Computed values

1. threefold-coordinated Si atom with one dangling bond and three Si neighbours, near the interface between HfSiO<sub>4</sub> and Si(001), 0.6 Å into the Si from interface 1, the upper (001) face of Si against HfSiO4, total charge 0, reaction: Si• + H2 → Si-H + H: HISS (remark: one path at one site in one model; the released atom ends up bonded, not free; the same calculation in HSE06 missed its lab check) E<sub>a</sub>,fwd 1.08 eV